the gas-phase reaction Zn(C2H5)Br → Zn(C2H5) + Br by optB88-vdW//PBE0-D3(BJ) (remark: not checked against measurements) -> molar enthalpy of reaction at 298 K 374.2 kJ mol⁻¹
gas-phase ligand exchange Ir(acac)(CO)2 + Zn(C2H5)2 → Ir(C2H5)(CO)2 + Zn(C2H5)(acac), acac: acetylacetonate by PBE0-D3(BJ)//ωB97X-D3(BJ) (remark: not checked against measurements) -> enthalpy change from reactants to products at 298 K 19.2 kJ mol⁻¹
vapor-phase conversion of TaF₅ and SiH₂Cl₂ into TaHF₄ and SiHCl₂F by exchange of ligands by PBE0-D3(BJ)//ωB97X-D3(BJ) (remark: not checked against measurements) -> enthalpy change from reactants to products at 298 K 29.9 kJ mol⁻¹
gas-phase reaction HfBr4 + H2S → HfBr3(SH) + HBr by ωB97M-V//PBE0-D3(BJ) (remark: not checked against measurements) -> reaction enthalpy change, ΔH_rxn (298 K) 64.0 kJ mol⁻¹, ΔGr at 298 K and 1 bar 57 kJ mol⁻¹, ΔGr at 500 K and 1 bar 52 kJ mol⁻¹, ΔGr at 700 K and 1 bar 47 kJ mol⁻¹
the gas-phase oxidative addition IrH(CO)3 + SiH2Cl2 → IrH2(SiHCl2)(CO)3 by ωB97M-V//ωB97X-D3(BJ) (remark: this method missed its lab check on transition metals' reaction enthalpies) -> enthalpy change from reactants to products at 298 K -141.5 kJ mol⁻¹, molar Gibbs energy change on reaction at 100 °C and a pressure of 1 bar -74.0 kJ mol⁻¹, molar Gibbs energy change on reaction at 200 °C and a pressure of 1 bar -55.3 kJ mol⁻¹, molar Gibbs energy change on reaction at 300 °C and a pressure of 1 bar -36.6 kJ mol⁻¹, molar Gibbs energy change on reaction at 400 °C and a pressure of 1 bar -18.0 kJ mol⁻¹
gas-phase reaction ZrMe4 + H2S → ZrMe3(SH) + CH4 by r2SCAN-D4//PBE0-D3(BJ) (remark: not checked against measurements) -> reaction enthalpy change, ΔH_rxn (298 K) -147.1 kJ mol⁻¹
gas-phase reaction AlMe2Cl + HF → AlMeFCl + CH4 by ωB97M-V//PBE0-D3(BJ) -> reaction enthalpy change, ΔH_rxn (298 K) -179.6 kJ mol⁻¹, ΔGr at 298 K and 1 bar -178 kJ mol⁻¹, ΔGr at 500 K and 1 bar -177 kJ mol⁻¹, ΔGr at 700 K and 1 bar -175 kJ mol⁻¹
vapor-phase H₂ addition to MoOCl₄ producing MoH(OH)Cl₄ by ωB97M-V//ωB97X-D3(BJ) (remark: not checked against measurements) -> enthalpy change from reactants to products at 298 K 66.9 kJ mol⁻¹, molar Gibbs energy change on reaction at 100 °C and a pressure of 1 bar 108.1 kJ mol⁻¹, molar Gibbs energy change on reaction at 200 °C and a pressure of 1 bar 119.8 kJ mol⁻¹, molar Gibbs energy change on reaction at 300 °C and a pressure of 1 bar 131.6 kJ mol⁻¹, molar Gibbs energy change on reaction at 400 °C and a pressure of 1 bar 143.5 kJ mol⁻¹